DFT results

Crystal & Symmetry & Method & Result \\
\hline
rhodonite (MnSiO3) & - & r²SCAN+U & rms vibrational amplitude of O in the a direction at 298 K 0.093 Å; √⟨u_b²⟩ of O at 298 K 0.094 Å; O c-axis RMS displacement at 298 K 0.094 Å \\
orthorhombic SrDy2S4 & No. 62 & r2SCAN & rms vibrational amplitude of S in the a direction at 298 K 0.097 Å; √⟨u_b²⟩ of S at 298 K 0.085 Å; S c-axis RMS displacement at 298 K 0.092 Å \\
CoGe2 & Cmce & r2SCAN & rms vibrational amplitude of Co in the a direction at 298 K 0.067 Å; √⟨u_b²⟩ of Co at 298 K 0.071 Å; Co c-axis RMS displacement at 298 K 0.071 Å; rms vibrational amplitude of Ge in the a direction at 298 K 0.076 Å; √⟨u_b²⟩ of Ge at 298 K 0.071 Å; Ge c-axis RMS displacement at 298 K 0.071 Å \\
monoclinic Na3Ca2WO6 & No. 12 & r²SCAN+U & rms vibrational amplitude of W in the a direction at 298 K 0.055 Å; √⟨u_b²⟩ of W at 298 K 0.057 Å; W c-axis RMS displacement at 298 K 0.066 Å; rms vibrational amplitude of O in the a direction at 298 K 0.076 Å; √⟨u_b²⟩ of O at 298 K 0.077 Å; O c-axis RMS displacement at 298 K 0.080 Å \\
orthorhombic Na3AlAs2 & No. 72 & r2SCAN & rms vibrational amplitude of Na in the a direction at 298 K 0.171 Å; √⟨u_b²⟩ of Na at 298 K 0.167 Å; Na c-axis RMS displacement at 298 K 0.189 Å; rms vibrational amplitude of Al in the a direction at 298 K 0.114 Å; √⟨u_b²⟩ of Al at 298 K 0.108 Å; Al c-axis RMS displacement at 298 K 0.105 Å \\
orthorhombic PdSn4 & No. 68 & r2SCAN & rms vibrational amplitude of Pd in the a direction at 298 K 0.094 Å; √⟨u_b²⟩ of Pd at 298 K 0.108 Å; Pd c-axis RMS displacement at 298 K 0.095 Å; rms vibrational amplitude of Sn in the a direction at 298 K 0.111 Å; √⟨u_b²⟩ of Sn at 298 K 0.113 Å; Sn c-axis RMS displacement at 298 K 0.114 Å \\
rhombohedral Sr3LaNb3O12 & No. 146 & r2SCAN & O c-axis RMS displacement at 298 K 0.104 Å; u_rms,⊥c(O, 298 K) 0.097 Å \\
rhombohedral CsNaGa2H8 & No. 148 & r2SCAN & H c-axis RMS displacement at 298 K 0.275 Å; u_rms,⊥c(H, 298 K) 0.266 Å \\